Computed values

DFT (r2SCAN) predicts that Ga₃AlP₄ (C222₁) has a unit-cell parameter a of 10.92 Å, a b-axis lattice constant of 10.92 Å and a unit-cell edge length c of 5.459 Å.

DFT (PBEsol) gives VTaO₄ (I4₁md) a DOS within ~0.4 eV of E_F of 0.355 states/eV per atom, a spin polarization near the Fermi level of 94.03 % and a highest spin moment of any atom of 1.496 μB.

AM05 predicts that the neutral Va_Li defect in LiSc₂NbN₄ (Fmm2) (32-atom cell, from the pure elements) (remark: doubtful: it includes the strain energy of another functional's geometry) has an energy of formation of 3.53 eV.

DFT (r2SCAN) predicts that the neutral Rh_Sn defect in Sc₅Rh₄Sn (P4/mmm) (40-atom cell, from the pure elements) (remark: doubtful) has an energy of formation of -0.29 eV.

DFT (LDA) gives the (110) surface plane of VW₂GeSi₅ (I4mm) (9.0 Å film) (remark: doubtful: it includes the strain energy of another functional's geometry) a γ_surf of 2.57 J m-2.

rMS-RPBEl gives TaW₃S₂Se₆ (P3m1) a DOS within ~0.4 eV of E_F of 0.200 states/eV per atom.

DFT (PBEsol) gives the (010) surface plane of HgZn₂O₃ (Fdd2) (15.3 Å film) an E_vac − E_VBM of 5.67 eV.

DFT (LDA) gives the (010) surface plane of MgZnS₂ (Pnma) (5.5 Å film) an E_vac − E_CBM of 3.99 eV.